{"formula": "hydroxylated wurtzite ZnO(0001), with 5.6 bridging OH per nm²", "case": "S atom (in CH3O3S; bonded to 3 O and C) of the adsorbed product of the step OH* + MeSO3H → O3SMe* + H2O, coverage 0.92 per nm²", "xc": "PBEsol ΔSCF on r2SCAN+rVV10 geometries", "remark": "not checked against measurements; the slab has an unscreened polarization field; the product may have lower forms", "S 2p3/2 BE shift relative to S coordinated to 3 O and one C in methanesulfonic acid (MSA) vapor [eV]": -2.41}